Calculations on the solute Ru on the (110) surface of W (Im-3m) (unreconstructed, with the step along [1-11], on the vicinal (5 4 -1) surface with terraces 11.6 Å wide, one Ru per 8.2 Å of step, with Ru as an adatom on the terrace) with PBEsol yield a height relative to the unrelaxed terrace of 1.73 Å and a shortest Ru-W interatomic distance of 2.39 Å. Calculations on the cobalt impurity atom on the (111) facet of iridium (Fm3̄m) (unreconstructed, with the B step (close-packed, with a triangular microfacet), on the vicinal (332) surface with terraces 12.5 Å wide, one Co per 8.1 Å of step, with Co in place of a top-layer Ir atom in the terrace's middle) with PBEsol yield a height relative to the unrelaxed terrace of -0.14 Å and a shortest Co-Ir interatomic distance of 2.60 Å.